DFT results

Crystal	Space group	Theory	Result
Ba2RuZnN	P4/mmm	r2SCAN+rVV10	mean atoms-in-molecules (AIM) charge on Ba 1.16 e; mean atoms-in-molecules (AIM) charge on Ru -0.26 e; mean atoms-in-molecules (AIM) charge on Zn -0.70 e; mean atoms-in-molecules (AIM) charge on N -1.35 e
LaY2SnN	P4/mmm	r²SCAN	mean atoms-in-molecules (AIM) charge on La 1.25 e; mean atoms-in-molecules (AIM) charge on Y 1.49 e; mean atoms-in-molecules (AIM) charge on Sn -2.21 e; mean atoms-in-molecules (AIM) charge on N -2.02 e
Pd₃CuZn₂	Cmmm	r²SCAN	mean atoms-in-molecules (AIM) charge on Pd -0.40 e; mean atoms-in-molecules (AIM) charge on Cu 0.20 e; mean atoms-in-molecules (AIM) charge on Zn 0.50 e
Mg3NiO4	Pm-3m	r2SCAN+U	mean atoms-in-molecules (AIM) charge on Mg 1.75 e; mean atoms-in-molecules (AIM) charge on Ni 1.24 e; mean atoms-in-molecules (AIM) charge on O -1.62 e
Ra₃(AsO₄)₂	R-3m	r²SCAN	mean atoms-in-molecules (AIM) charge on Ra 1.69 e; mean atoms-in-molecules (AIM) charge on As 2.77 e; mean atoms-in-molecules (AIM) charge on O -1.32 e
GeTaF₇	P2₁	r2SCAN+rVV10	mean atoms-in-molecules (AIM) charge on Ge 1.62 e; mean atoms-in-molecules (AIM) charge on Ta 3.27 e; mean atoms-in-molecules (AIM) charge on F -0.70 e
NdRu2Si2	I4/mmm	r²SCAN	mean atoms-in-molecules (AIM) charge on Nd 1.65 e; mean atoms-in-molecules (AIM) charge on Ru -1.05 e; mean atoms-in-molecules (AIM) charge on Si 0.22 e
Sr₁₀FeRu₄O₂₀	I4/m	r2SCAN+U	mean atoms-in-molecules (AIM) charge on Sr 1.60 e; mean atoms-in-molecules (AIM) charge on Fe 1.90 e; mean atoms-in-molecules (AIM) charge on Ru 1.89 e; mean atoms-in-molecules (AIM) charge on O -1.27 e
PbSnH₂Cl₈	C2/m	r2SCAN+rVV10	mean atoms-in-molecules (AIM) charge on Pb 1.35 e; mean atoms-in-molecules (AIM) charge on Sn 2.13 e; mean atoms-in-molecules (AIM) charge on H 0.40 e; mean atoms-in-molecules (AIM) charge on Cl -0.54 e
Ca₂VWO₆	C2/m	r2SCAN+U	mean atoms-in-molecules (AIM) charge on Ca 1.62 e; mean atoms-in-molecules (AIM) charge on V 1.71 e; mean atoms-in-molecules (AIM) charge on W 3.07 e; mean atoms-in-molecules (AIM) charge on O -1.33 e
Ti2NbFe9	R-3m	r²SCAN	mean atoms-in-molecules (AIM) charge on Ti 1.31 e; mean atoms-in-molecules (AIM) charge on Nb 1.11 e; mean atoms-in-molecules (AIM) charge on Fe -0.41 e
Cu₂AgGa₈	C2/m	r²SCAN	mean atoms-in-molecules (AIM) charge on Cu -0.26 e; mean atoms-in-molecules (AIM) charge on Ag -0.16 e; mean atoms-in-molecules (AIM) charge on Ga 0.09 e
C12H11FeNO5S	P-1	r2SCAN+rVV10	mean atoms-in-molecules (AIM) charge on N -1.33 e; mean atoms-in-molecules (AIM) charge on H 0.13 e; mean atoms-in-molecules (AIM) charge on Fe 1.04 e; mean atoms-in-molecules (AIM) charge on C 0.43 e; mean atoms-in-molecules (AIM) charge on O -1.20 e; mean atoms-in-molecules (AIM) charge on S -0.29 e
Mg₂Ni₃Si₂	Pmma	r²SCAN	mean atoms-in-molecules (AIM) charge on Mg 1.61 e; mean atoms-in-molecules (AIM) charge on Ni -0.80 e; mean atoms-in-molecules (AIM) charge on Si -0.41 e
SrEuMnSe3	Cmcm	r2SCAN+rVV10	mean atoms-in-molecules (AIM) charge on Sr 1.53 e; mean atoms-in-molecules (AIM) charge on Eu 1.45 e; mean atoms-in-molecules (AIM) charge on Mn 0.95 e; mean atoms-in-molecules (AIM) charge on Se -1.31 e
ScIrPdGa	I-4m2	r²SCAN	mean atoms-in-molecules (AIM) charge on Sc 1.61 e; mean atoms-in-molecules (AIM) charge on Ir -1.34 e; mean atoms-in-molecules (AIM) charge on Pd -0.67 e; mean atoms-in-molecules (AIM) charge on Ga 0.40 e
C₁₃H₆S₁₂	P-1	r2SCAN+rVV10	mean atoms-in-molecules (AIM) charge on C -0.25 e; mean atoms-in-molecules (AIM) charge on H 0.08 e; mean atoms-in-molecules (AIM) charge on S 0.23 e
AgZnScF6	P-31c	r²SCAN	mean atoms-in-molecules (AIM) charge on Ag 0.83 e; mean atoms-in-molecules (AIM) charge on Zn 1.52 e; mean atoms-in-molecules (AIM) charge on Sc 2.24 e; mean atoms-in-molecules (AIM) charge on F -0.77 e
Sr₃MoO₆	P1	r²SCAN	mean atoms-in-molecules (AIM) charge on Sr 1.61 e; mean atoms-in-molecules (AIM) charge on Mo 2.86 e; mean atoms-in-molecules (AIM) charge on O -1.28 e
YMg₅Cu₂	Immm	r²SCAN	mean atoms-in-molecules (AIM) charge on Y 1.58 e; mean atoms-in-molecules (AIM) charge on Mg 1.10 e; mean atoms-in-molecules (AIM) charge on Cu -3.48 e
SrNiSi	Pnma	r²SCAN	mean atoms-in-molecules (AIM) charge on Sr 1.37 e; mean atoms-in-molecules (AIM) charge on Ni -0.80 e; mean atoms-in-molecules (AIM) charge on Si -0.57 e
Ba₂ZnSn₂	C2/m	r²SCAN	mean atoms-in-molecules (AIM) charge on Ba 1.19 e; mean atoms-in-molecules (AIM) charge on Zn -0.22 e; mean atoms-in-molecules (AIM) charge on Sn -1.07 e
Y₃Ag₂Zn₇	R-3m	r²SCAN	mean atoms-in-molecules (AIM) charge on Y 1.57 e; mean atoms-in-molecules (AIM) charge on Ag -0.62 e; mean atoms-in-molecules (AIM) charge on Zn -0.50 e
Sc₂CoPdC	P4/mmm	r²SCAN	mean atoms-in-molecules (AIM) charge on Sc 1.66 e; mean atoms-in-molecules (AIM) charge on Co -0.07 e; mean atoms-in-molecules (AIM) charge on Pd -1.53 e; mean atoms-in-molecules (AIM) charge on C -1.72 e